First-principles data

r2SCAN meta-GGA run on NbAs (I41md), free-standing 1.77 nm thick (001) film, 12 atomic layers, unlike faces with the top one Nb-terminated, with 8.3 N atoms/nm² adsorbed in an ordered layer on the top face, 300 K, current along the less conductive in-plane <100> axis, by projection on atomic spheres finished: share of the ballistic conductance (layer 12 from the top, As) = 9.7 %
DFT (PBEsol) run on Pt (Fm-3m), free-standing 2.94 nm thick (100) film, 15 atomic layers, 300 K, current along [011], by projection on atomic spheres finished: share of the ballistic conductance (layer 1 from the top) = 6.3 %, share of the ballistic conductance (layer 2 from the top) = 6.8 %, share of the ballistic conductance (layer 3 from the top) = 7.0 %, share of the ballistic conductance (layer 4 from the top) = 6.5 %, share of the ballistic conductance (layer 5 from the top) = 6.6 %, share of the ballistic conductance (layer 6 from the top) = 6.7 %
r2SCAN meta-GGA run on Al3Sc (Pm-3m), free-standing 0.94 nm thick (111) film, 4 atomic layers, 300 K, current along [10-1], by projection on atomic spheres finished: share of the ballistic conductance (layer 1 from the top, Al/Sc) = 24.8 %, share of the ballistic conductance (layer 2 from the top, Al/Sc) = 25.2 %
r2SCAN meta-GGA run on CuAl2 (I4/mcm, tetragonal), suspended 0.6 nm diameter [100]-oriented nanowire, 12 atoms per repeat, as Al8Cu4, 300 K, current along the wire, by projection on atomic spheres (remark: partly reconstructed from the ideal cut) finished: share of the ballistic conductance (on the undercoordinated atoms) = 88.0 %
r2SCAN meta-GGA run on RuAl (Pm-3m, cubic), freestanding (111) thin film (t = 3.01 nm), 35 atomic layers, both faces Al-terminated, 300 K, current along [10-1], by projection on atomic spheres finished: share of the ballistic conductance (layer 25 from the top, Al) = 0.2 %, share of the ballistic conductance (layer 26 from the top, Ru) = 6.1 %, share of the ballistic conductance (layer 27 from the top, Al) = 0.2 %, share of the ballistic conductance (layer 28 from the top, Ru) = 5.6 %, share of the ballistic conductance (layer 29 from the top, Al) = 0.1 %, share of the ballistic conductance (layer 30 from the top, Ru) = 5.1 %
r2SCAN meta-GGA run on Al (Fm-3m, cubic), freestanding (111) thin film (t = 2.99 nm), 13 atomic layers, 300 K, current along [10-1], by projection on atomic spheres finished: share of the ballistic conductance (layer 7 from the top) = 6.9 %
r2SCAN meta-GGA run on CoSi2 (Fm-3m, cubic), freestanding (111) thin film (t = 0.61 nm), 6 atomic layers, both faces Si-terminated and cut 0.77 Å above the next Co layer, with 8.2 H atoms/nm² adsorbed in an ordered layer on the top face, 300 K, current along [10-1], by projection on atomic spheres finished: share of the ballistic conductance (layer 6 from the top, Si) = 7.8 %
r2SCAN meta-GGA run on TiSi2 (Fddd, orthorhombic), suspended 0.75 nm diameter [100]-oriented nanowire, with a the shortest axis and c the longest, 15 atoms per repeat, as Ti5Si10, 300 K, current along the wire, by projection on atomic spheres (remark: partly reconstructed from the ideal cut) finished: share of the ballistic conductance (on the undercoordinated atoms) = 79.0 %
r2SCAN meta-GGA run on Mo (Im-3m, cubic), freestanding (110) thin film (t = 1.12 nm), 5 atomic layers, with 7.1 N atoms/nm² adsorbed in an ordered layer on the top face, 300 K, current along [1-1-1], by projection on atomic spheres finished: share of the ballistic conductance (on the adsorbed N) = 1.5 %, share of the ballistic conductance (layer 1 from the top) = 21.3 %, share of the ballistic conductance (layer 2 from the top) = 14.1 %, share of the ballistic conductance (layer 3 from the top) = 14.9 %, share of the ballistic conductance (layer 4 from the top) = 15.6 %, share of the ballistic conductance (layer 5 from the top) = 32.6 %
r2SCAN meta-GGA run on NiAl (Pm-3m), free-standing 1.82 nm thick (110) film, 9 atomic layers, with 8.6 H atoms/nm² adsorbed in an ordered layer on the top face, 300 K, current along [001], by projection on atomic spheres finished: share of the ballistic conductance (layer 6 from the top, Al/Ni) = 11.6 %, share of the ballistic conductance (layer 7 from the top, Al/Ni) = 11.9 %, share of the ballistic conductance (layer 8 from the top, Al/Ni) = 12.3 %, share of the ballistic conductance (layer 9 from the top, Al/Ni) = 14.1 %
r2SCAN meta-GGA run on Cu (Fm-3m, cubic), suspended 0.75 nm diameter [100]-oriented nanowire, 14 atoms per repeat, 300 K, current along the wire, by projection on atomic spheres finished: share of the ballistic conductance (on the undercoordinated atoms) = 86.0 %
r2SCAN meta-GGA run on Ru (P63/mmc), free-standing 0.85 nm thick (0001) film, 4 atomic layers, 300 K, current along [11-20], by projection on atomic spheres finished: share of the ballistic conductance (layer 1 from the top) = 30.1 %, share of the ballistic conductance (layer 2 from the top) = 20.0 %, share of the ballistic conductance (layer 3 from the top) = 20.0 %, share of the ballistic conductance (layer 4 from the top) = 29.9 %
r2SCAN meta-GGA run on PtAl (P213), free-standing 1.03 nm thick (110) film, 18 atomic layers, both faces Al-terminated and cut 0.65 Å above the next Al/Pt layer, 300 K, current along [001], by projection on atomic spheres finished: share of the ballistic conductance (layer 13 from the top, Al) = 1.1 %, share of the ballistic conductance (layer 14 from the top, Al/Pt) = 7.0 %, share of the ballistic conductance (layer 15 from the top, Pt) = 6.1 %, share of the ballistic conductance (layer 16 from the top, Pt) = 7.9 %, share of the ballistic conductance (layer 17 from the top, Al/Pt) = 9.2 %, share of the ballistic conductance (layer 18 from the top, Al) = 2.0 %
r2SCAN meta-GGA run on IrAl (Pm-3m), free-standing 1.06 nm thick (110) film, 5 atomic layers, with 7.9 F atoms/nm² adsorbed in an ordered layer on the top face, 300 K, current along [001], by projection on atomic spheres finished: share of the ballistic conductance (on the adsorbed F) = 1.3 %, share of the ballistic conductance (layer 1 from the top, Al/Ir) = 19.9 %, share of the ballistic conductance (layer 2 from the top, Al/Ir) = 17.9 %, share of the ballistic conductance (layer 3 from the top, Al/Ir) = 13.7 %, share of the ballistic conductance (layer 4 from the top, Al/Ir) = 18.5 %, share of the ballistic conductance (layer 5 from the top, Al/Ir) = 28.6 %
r2SCAN meta-GGA run on MoSi2 (I4/mmm, tetragonal), freestanding (001) thin film (t = 1.17 nm), 9 atomic layers, both faces Si-terminated and cut 1.29 Å above the next Mo layer, 300 K, current along [010], by projection on atomic spheres finished: share of the ballistic conductance (layer 1 from the top, Si) = 8.9 %, share of the ballistic conductance (layer 2 from the top, Mo) = 30.3 %, share of the ballistic conductance (layer 3 from the top, Si) = 0.6 %, share of the ballistic conductance (layer 4 from the top, Si) = 1.2 %, share of the ballistic conductance (layer 5 from the top, Mo) = 17.8 %
r2SCAN meta-GGA run on NiSi2 (Fm-3m, cubic), freestanding (111) thin film (t = 4.97 nm), 48 atomic layers, both faces Si-terminated and cut 0.78 Å above the next Ni layer, 300 K, current along [10-1], by projection on atomic spheres finished: share of the ballistic conductance (layer 37 from the top, Si) = 1.2 %, share of the ballistic conductance (layer 38 from the top, Ni) = 4.1 %, share of the ballistic conductance (layer 39 from the top, Si) = 1.2 %, share of the ballistic conductance (layer 40 from the top, Si) = 1.2 %, share of the ballistic conductance (layer 41 from the top, Ni) = 4.3 %, share of the ballistic conductance (layer 42 from the top, Si) = 1.1 %
r2SCAN meta-GGA run on TaP (I41md, tetragonal), suspended 0.65 nm diameter [110]-oriented nanowire, 10 atoms per repeat, as Ta5P5, 300 K, current along the wire, by projection on atomic spheres (remark: partly reconstructed from the ideal cut) finished: share of the ballistic conductance (on the undercoordinated atoms) = 86.0 %
r2SCAN meta-GGA run on TaN (P-6m2, hexagonal), freestanding (0001) thin film (t = 0.72 nm), 5 atomic layers, both faces Ta-terminated, with 6.7 Cl atoms/nm² adsorbed in an ordered layer on the top face, 300 K, current along [11-20], by projection on atomic spheres (remark: a slightly lower magnetic state may exist; the adsorbed atoms are so close that they probably repel and overlap) finished: share of the ballistic conductance (on the adsorbed Cl) = 0.4 %, share of the ballistic conductance (layer 1 from the top, Ta) = 12.2 %, share of the ballistic conductance (layer 2 from the top, N) = 1.1 %, share of the ballistic conductance (layer 3 from the top, Ta) = 7.9 %, share of the ballistic conductance (layer 4 from the top, N) = 3.3 %, share of the ballistic conductance (layer 5 from the top, Ta) = 75.1 %
DFT (PBEsol) run on CoAl (Pm-3m, cubic), freestanding (111) thin film (t = 1.87 nm), 23 atomic layers, both faces Al-terminated, 300 K, current along [10-1], by projection on atomic spheres finished: share of the ballistic conductance (layer 1 from the top, Al) = 1.4 %, share of the ballistic conductance (layer 2 from the top, Co) = 15.4 %, share of the ballistic conductance (layer 3 from the top, Al) = 0.6 %, share of the ballistic conductance (layer 4 from the top, Co) = 7.6 %, share of the ballistic conductance (layer 5 from the top, Al) = 0.3 %, share of the ballistic conductance (layer 6 from the top, Co) = 6.9 %
r2SCAN meta-GGA run on Ag (Fm-3m, cubic), suspended 1.31 nm diameter [100]-oriented nanowire, 32 atoms per repeat, 300 K, current along the wire, by projection on atomic spheres finished: share of the ballistic conductance (on the undercoordinated atoms) = 61.0 %
r2SCAN meta-GGA run on TiN (Fm-3m), free-standing 0.64 nm thick (100) film, 3 atomic layers, 300 K, current along [011], by projection on atomic spheres finished: share of the ballistic conductance (layer 1 from the top, Ti/N) = 30.3 %, share of the ballistic conductance (layer 2 from the top, Ti/N) = 39.3 %
r2SCAN meta-GGA run on RhSi (P213), free-standing 0.81 nm thick (111) film, 12 atomic layers, unlike faces with the top one Rh-terminated and cut 0.81 Å above the next Si layer, 300 K, current along [10-1], by projection on atomic spheres (remark: very sensitive to the Fermi level) finished: share of the ballistic conductance (layer 7 from the top, Rh) = 24.6 %, share of the ballistic conductance (layer 8 from the top, Si) = 0.7 %, share of the ballistic conductance (layer 9 from the top, Rh) = 9.6 %, share of the ballistic conductance (layer 10 from the top, Si) = 3.9 %, share of the ballistic conductance (layer 11 from the top, Rh) = 25.0 %, share of the ballistic conductance (layer 12 from the top, Si) = 2.1 %
r2SCAN meta-GGA run on Al3Ti (I4/mmm, tetragonal), freestanding (112) thin film (t = 1.14 nm), D022 structure, 5 atomic layers, 300 K, current along [11-1], by projection on atomic spheres (remark: magnetic here, unlike the bulk, perhaps spuriously; functionals differ widely on its moments) finished: share of the ballistic conductance (layer 1 from the top, Al/Ti) = 25.5 %, share of the ballistic conductance (layer 2 from the top, Al/Ti) = 17.0 %, share of the ballistic conductance (layer 3 from the top, Al/Ti) = 15.0 %
r2SCAN meta-GGA run on Rh (Fm-3m, cubic), freestanding (110) thin film (t = 1.75 nm), 13 atomic layers, 300 K, current along [1-10], by projection on atomic spheres (remark: magnetic here, unlike the bulk, perhaps spuriously; functionals differ widely on its moments) finished: share of the ballistic conductance (layer 1 from the top) = 8.0 %, share of the ballistic conductance (layer 2 from the top) = 7.7 %, share of the ballistic conductance (layer 3 from the top) = 7.1 %, share of the ballistic conductance (layer 4 from the top) = 8.4 %, share of the ballistic conductance (layer 5 from the top) = 7.2 %, share of the ballistic conductance (layer 6 from the top) = 7.4 %
r2SCAN meta-GGA run on Os (P63/mmc, hexagonal), freestanding (11-20) thin film (t = 0.69 nm), 5 atomic layers, 300 K, current along [0001], by projection on atomic spheres finished: share of the ballistic conductance (layer 1 from the top) = 24.9 %, share of the ballistic conductance (layer 2 from the top) = 16.6 %, share of the ballistic conductance (layer 3 from the top) = 16.9 %
r2SCAN meta-GGA run on Au (Fm-3m, cubic), freestanding (111) thin film (t = 1.19 nm), 5 atomic layers, 300 K, current along [10-1], by projection on atomic spheres finished: share of the ballistic conductance (layer 1 from the top) = 21.1 %, share of the ballistic conductance (layer 2 from the top) = 19.1 %, share of the ballistic conductance (layer 3 from the top) = 19.6 %
r2SCAN meta-GGA run on RhAl (Pm-3m, cubic), suspended 1.46 nm diameter [100]-oriented nanowire, 38 atoms per repeat, as Al19Rh19, 300 K, current along the wire, by projection on atomic spheres finished: share of the ballistic conductance (on the undercoordinated atoms) = 72.0 %
DFT (PBEsol) run on Co (P63/mmc, hexagonal), suspended 0.86 nm diameter [10-10]-oriented nanowire, 24 atoms per repeat, 300 K, current along the wire, by projection on atomic spheres (remark: a lower magnetic state may have been missed) finished: share of the ballistic conductance (on the undercoordinated atoms) = 76.0 %
r2SCAN meta-GGA run on Nb (Im-3m, cubic), freestanding (110) thin film (t = 0.94 nm), 4 atomic layers, 300 K, current along [1-1-1], by projection on atomic spheres finished: share of the ballistic conductance (layer 1 from the top) = 29.2 %, share of the ballistic conductance (layer 2 from the top) = 20.8 %
r2SCAN meta-GGA run on CoSi (P213), free-standing 1.1 nm thick (100) film, 20 atomic layers, both faces Co/Si-terminated and cut 1.32 Å above the next Co/Si layer, 300 K, current along the less conductive in-plane <100> axis, by projection on atomic spheres (remark: magnetic here, unlike the bulk, perhaps spuriously; functionals differ widely on its moments) finished: share of the ballistic conductance (layer 7 from the top, Co) = 8.9 %, share of the ballistic conductance (layer 8 from the top, Si) = 0.4 %, share of the ballistic conductance (layer 9 from the top, Si) = 0.5 %, share of the ballistic conductance (layer 10 from the top, Co) = 8.0 %, share of the ballistic conductance (layer 11 from the top, Co) = 4.6 %, share of the ballistic conductance (layer 12 from the top, Si) = 0.5 %
r2SCAN meta-GGA run on Ir (Fm-3m), free-standing 0.68 nm thick (110) film, 5 atomic layers, with 9.5 Cl atoms/nm² adsorbed in an ordered layer on the top face, 300 K, current along [1-10], by projection on atomic spheres (remark: magnetic here, unlike the bulk, perhaps spuriously; functionals differ widely on its moments; the adsorbed atoms are so close that they probably repel and overlap) finished: share of the ballistic conductance (on the adsorbed Cl) = 4.5 %, share of the ballistic conductance (layer 1 from the top) = 21.1 %, share of the ballistic conductance (layer 2 from the top) = 20.8 %, share of the ballistic conductance (layer 3 from the top) = 13.9 %, share of the ballistic conductance (layer 4 from the top) = 17.6 %, share of the ballistic conductance (layer 5 from the top) = 22.1 %
r2SCAN meta-GGA run on MoP (P-6m2, hexagonal), freestanding (10-10) thin film (t = 0.84 nm), 6 atomic layers, unlike faces with the top one P-terminated, with 9.7 H atoms/nm² adsorbed in an ordered layer on the top face, 300 K, current along [0001], by projection on atomic spheres finished: share of the ballistic conductance (on the adsorbed H) = 0.2 %, share of the ballistic conductance (layer 1 from the top, P) = 1.1 %, share of the ballistic conductance (layer 2 from the top, Mo) = 39.5 %, share of the ballistic conductance (layer 3 from the top, P) = 2.1 %, share of the ballistic conductance (layer 4 from the top, Mo) = 15.7 %, share of the ballistic conductance (layer 5 from the top, P) = 2.2 %